Simulation summary

1T-TiSe₂, neutral interstitial Ti (Tiᵢ), 27-atom cell, Ti-rich by DFT (LDA) (remark: doubtful: it includes the strain energy of another functional's geometry) -> energy of formation -2.22 eV
CaCdSn2O6 in R3 by DFT-PBE -> E_f -1.84 eV/atom
β-MoB2 in R-3m, (11-20) surface, 9.1 Å film by DFT-PBE -> workfunction 4.85 eV
tetragonal ordered Sr₀.₅Ca₀.₅TiO₃ in I-42m, Ca-site La (La_Ca), 1 in 4 by r²SCAN+D3(BJ) (remark: doubtful) -> total spin moment m_s of the cell 0.349 μ_B, highest spin magnetic moment among all atomic sites 0.033 μ_B